Calculated properties

ZrNiSb in Pnma, temperature: 1600 by PET-MAD, by classical dynamics -> mean CLTE, 300 K to 1600 K (MD, universal potential) 19.8 10⁻⁶/K